{"formula": "Na2H2Te", "sg": "C2/c", "xc": "sX-LDA", "calculated energy band gap [eV]": 3.12}
{"formula": "Hf3ZrS8", "sg": "R-3m", "case": "+3.6% uniaxial strain along [1-100], other dimensions held", "xc": "GLLB-SC", "mh* (harmonic average over directions) [mₑ]": 0.449}
{"formula": "Rb4CuAgP2", "sg": "Cm", "xc": "PET-OMat-S (machine-learned potential)", "B0 [GPa]": 18}
{"formula": "Ti4Mn3Pd", "sg": "P4/mmm", "case": "-0.8% uniaxial strain along [110]", "xc": "GGA-PBEsol", "atomic volume [Å³ per atom]": 13.3}
{"formula": "rhombohedral Lu6MoO12", "case": "-2% uniaxial strain along [0001]", "xc": "GGA-PBEsol", "calculated direct band gap [eV]": 1.969}
{"formula": "perovskite MgGeO3", "sg": "Pnma", "xc": "MACE-MPA-0+D3(BJ) (machine-learned potential)", "Hill shear modulus [GPa]": 119.0, "VRH-averaged elastic modulus E [GPa]": 297.2, "relative total energy (P4mm phase taken as zero) [meV atom⁻¹]": -208.1, "Poisson's ratio (Hill)": 0.249, "longitudinal wave speed cL in a polycrystal [km s⁻¹]": 8.305, "polycrystalline shear wave velocity [km s⁻¹]": 4.800, "measured": "MgGeO3 (ilmenite structure, R-3): longitudinal speed of sound 7.97 km/s (polycrystal), transverse speed of sound 4.21 km/s (polycrystal)"}
{"formula": "La2Rh2SiGeN2", "sg": "Imma", "case": "at 5 GPa", "xc": "r²SCAN", "calculated energy band gap [eV]": 0.00}
{"formula": "Zr3HfSe2Te6", "sg": "P2/m", "case": "+2.4% biaxial strain in the (010) plane, other dimensions held", "xc": "r2SCAN+rVV10", "calculated energy band gap [eV]": 0.00}
{"formula": "Fe5Ir4", "sg": "I4/mmm", "xc": "GGA-PBEsol", "remark": "not the ground state", "softest optical mode frequency at q = 0 (negative if unstable) [1/cm]": 112.6}
{"formula": "CoCu2In3", "sg": "P-3m1", "xc": "GGA-PBEsol", "remark": "without LO-TO splitting", "ω_max(Γ) [1/cm]": 175}
{"formula": "NbRuN", "sg": "P4/nmm", "xc": "r²SCAN", "ρ_calc [g/cm^3]": 9.611, "average distance from each atom to its closest neighbor [Å]": 2.103, "lattice constant a [Å]": 3.020, "lattice parameter c [Å]": 7.879, "d_avg (Ru site to first-shell neighbours) [Å]": 2.075}
{"formula": "TaV2Si6", "sg": "C222", "case": "at 7.5 GPa", "xc": "r²SCAN", "atomic volume [Å³ per atom]": 12.7}